{"formula": "SiSe", "sg": "Cmc21", "xc": "an optimally tuned hybrid (PBE-based, with a spin-orbit correction)", "offset of the lowest direct gap above the band gap, calculated with the optimally tuned hybrid [eV]": 0.07}
{"formula": "2H-SiC", "sg": "P63mc", "xc": "an optimally tuned hybrid (PBE-based)", "offset of the lowest direct gap above the band gap, calculated with the optimally tuned hybrid [eV]": 1.89, "tuned fraction of short-range exact exchange [%]": 25.0, "spread of the Wannier function used for tuning [Å²]": 1.99}
{"formula": "chalcopyrite ZnGeP2", "xc": "an optimally tuned hybrid (PBE-based, with a spin-orbit correction)", "offset of the lowest direct gap above the band gap, calculated with the optimally tuned hybrid [eV]": 0.11}
{"formula": "SrGe7N10", "sg": "Pc, monoclinic", "xc": "an optimally tuned hybrid (PBE-based, with a spin-orbit correction)", "offset of the lowest direct gap above the band gap, calculated with the optimally tuned hybrid [eV]": 0.13}
{"formula": "SnZn12Si5O24", "sg": "P1, triclinic", "xc": "an optimally tuned hybrid (PBE-based, with a spin-orbit correction)", "offset of the lowest direct gap above the band gap, calculated with the optimally tuned hybrid [eV]": 0.00}
{"formula": "GaIn7O12", "sg": "C2/c, monoclinic", "xc": "an optimally tuned hybrid (PBE-based, with a spin-orbit correction)", "offset of the lowest direct gap above the band gap, calculated with the optimally tuned hybrid [eV]": 0.03}
{"formula": "Sr6P3N", "sg": "P2_1/c, monoclinic", "xc": "an optimally tuned hybrid (PBE-based, with a spin-orbit correction)", "offset of the lowest direct gap above the band gap, calculated with the optimally tuned hybrid [eV]": 0.01}
{"formula": "Ag2CdGeS4", "sg": "Pmn21", "xc": "an optimally tuned hybrid (PBE-based, with a spin-orbit correction)", "offset of the lowest direct gap above the band gap, calculated with the optimally tuned hybrid [eV]": 0.00}
{"formula": "Ag2KSbS4", "sg": "I-42m, tetragonal", "xc": "an optimally tuned hybrid (PBE-based, with a spin-orbit correction)", "offset of the lowest direct gap above the band gap, calculated with the optimally tuned hybrid [eV]": 0.66}
{"formula": "InGeSe3", "sg": "P-31m, trigonal", "xc": "an optimally tuned hybrid (PBE-based, with a spin-orbit correction)", "offset of the lowest direct gap above the band gap, calculated with the optimally tuned hybrid [eV]": 0.41}
{"formula": "NbInBi2O7", "sg": "Imma, orthorhombic", "xc": "an optimally tuned hybrid (PBE-based, with a spin-orbit correction)", "offset of the lowest direct gap above the band gap, calculated with the optimally tuned hybrid [eV]": 0.00}
{"formula": "OsSi2", "sg": "Cmce, orthorhombic", "xc": "an optimally tuned hybrid (PBE-based, with a spin-orbit correction)", "offset of the lowest direct gap above the band gap, calculated with the optimally tuned hybrid [eV]": 0.16}
{"formula": "Nb2Sb4O15", "sg": "P2_1, monoclinic", "xc": "an optimally tuned hybrid (PBE-based, with a spin-orbit correction)", "offset of the lowest direct gap above the band gap, calculated with the optimally tuned hybrid [eV]": 0.00}
{"formula": "Sc4C3", "sg": "I-43d, cubic", "xc": "an optimally tuned hybrid (PBE-based)", "offset of the lowest direct gap above the band gap, calculated with the optimally tuned hybrid [eV]": 0.00, "tuned fraction of short-range exact exchange [%]": 10.2, "spread of the Wannier function used for tuning [Å²]": 3.00}
{"formula": "SnO5S", "sg": "C2/c, monoclinic", "xc": "an optimally tuned hybrid (PBE-based, with a spin-orbit correction)", "offset of the lowest direct gap above the band gap, calculated with the optimally tuned hybrid [eV]": 0.04}
{"formula": "WYN3", "sg": "C2/c, monoclinic", "xc": "an optimally tuned hybrid (PBE-based, with a spin-orbit correction)", "offset of the lowest direct gap above the band gap, calculated with the optimally tuned hybrid [eV]": 0.14}
{"formula": "sulvanite-type TaCu3S4", "sg": "P-43m, cubic", "xc": "an optimally tuned hybrid (PBE-based, with a spin-orbit correction)", "offset of the lowest direct gap above the band gap, calculated with the optimally tuned hybrid [eV]": 0.52}
{"formula": "SnHgRb2Se4", "sg": "I-42m, tetragonal", "xc": "an optimally tuned hybrid (PBE-based, with a spin-orbit correction)", "offset of the lowest direct gap above the band gap, calculated with the optimally tuned hybrid [eV]": 0.00}
{"formula": "AlCu2BS4", "sg": "I-4, tetragonal", "xc": "an optimally tuned hybrid (PBE-based, with a spin-orbit correction)", "offset of the lowest direct gap above the band gap, calculated with the optimally tuned hybrid [eV]": 0.00}
{"formula": "AlSiTe", "sg": "R-3m, rhombohedral", "xc": "an optimally tuned hybrid (PBE-based, with a spin-orbit correction)", "offset of the lowest direct gap above the band gap, calculated with the optimally tuned hybrid [eV]": 0.27}
{"formula": "Mo2AgTmO8", "sg": "P2/c, monoclinic", "xc": "an optimally tuned hybrid (PBE-based)", "remark": "4f levels left out", "offset of the lowest direct gap above the band gap, calculated with the optimally tuned hybrid [eV]": 0.20, "tuned fraction of short-range exact exchange [%]": 39.3, "spread of the Wannier function used for tuning [Å²]": 0.85}
{"formula": "ZnMg2As2", "sg": "P3m1, trigonal", "xc": "an optimally tuned hybrid (PBE-based, with a spin-orbit correction)", "offset of the lowest direct gap above the band gap, calculated with the optimally tuned hybrid [eV]": 0.33}
{"formula": "Cs2Te4O9", "sg": "I-42d, tetragonal", "xc": "an optimally tuned hybrid (PBE-based, with a spin-orbit correction)", "offset of the lowest direct gap above the band gap, calculated with the optimally tuned hybrid [eV]": 0.00}
{"formula": "Sr2PO3N", "sg": "Pnma", "xc": "an optimally tuned hybrid (PBE-based, with a spin-orbit correction)", "offset of the lowest direct gap above the band gap, calculated with the optimally tuned hybrid [eV]": 0.02}
{"formula": "In4HgP4S", "sg": "R3m, rhombohedral", "xc": "an optimally tuned hybrid (PBE-based, with a spin-orbit correction)", "offset of the lowest direct gap above the band gap, calculated with the optimally tuned hybrid [eV]": 0.00}
{"formula": "Ga4K2O7", "sg": "P2_1/c, monoclinic", "xc": "an optimally tuned hybrid (PBE-based, with a spin-orbit correction)", "offset of the lowest direct gap above the band gap, calculated with the optimally tuned hybrid [eV]": 0.00}
{"formula": "Mg2Cd2Te3Se", "sg": "C2", "xc": "an optimally tuned hybrid (PBE-based, with a spin-orbit correction)", "offset of the lowest direct gap above the band gap, calculated with the optimally tuned hybrid [eV]": 0.00}
{"formula": "Cu2O", "sg": "Pn-3m, cubic", "xc": "an optimally tuned hybrid (PBE-based, with a spin-orbit correction)", "offset of the lowest direct gap above the band gap, calculated with the optimally tuned hybrid [eV]": 0.00}
{"formula": "CuLi3O2", "sg": "Ibam, orthorhombic", "xc": "an optimally tuned hybrid (PBE-based, with a spin-orbit correction)", "offset of the lowest direct gap above the band gap, calculated with the optimally tuned hybrid [eV]": 0.00}
{"formula": "ZnNa2GeO4", "sg": "Pc, monoclinic", "xc": "an optimally tuned hybrid (PBE-based, with a spin-orbit correction)", "offset of the lowest direct gap above the band gap, calculated with the optimally tuned hybrid [eV]": 0.06}
{"formula": "VO5As", "sg": "P2_1/c, monoclinic", "xc": "an optimally tuned hybrid (PBE-based, with a spin-orbit correction)", "offset of the lowest direct gap above the band gap, calculated with the optimally tuned hybrid [eV]": 0.01}
{"formula": "AlAsO4", "sg": "I-4, tetragonal", "xc": "an optimally tuned hybrid (PBE-based, with a spin-orbit correction)", "offset of the lowest direct gap above the band gap, calculated with the optimally tuned hybrid [eV]": 0.00}